Simulation summary

The reaction O-H* + Ta(NMe2)5 → O-Ta(NMe2)4* + HNMe2 (Ta(NMe2)5 = pentakis(dimethylamido)tantalum) at a full inhibitor layer of (dimethylamino)trimethylsilane (bound by SiMe3(NMe2) + H* → SiC3H9* + C2H7N; 0.7 per nm²) on methylated a-SiO$_2$ (SiOCH model) with 2.8 Si-CH$_3$ and 1.4 OH per nm² (at a gas pressure of 10 Pa, in a 1.45 nm² simulation cell) was studied in transition-state theory on r2SCAN+rVV10 (remark: not checked against measurements; one patch of a glass that a learned potential made; the slab may have a lower form; with estimated vibrations), where its log10(net TOF / s⁻¹) at 150 °C, without competing reactions equals -4.1, its log10(net TOF / s⁻¹) at 250 °C, without competing reactions equals -3.7 and its log10(net TOF / s⁻¹) at 350 °C, without competing reactions equals -3.4.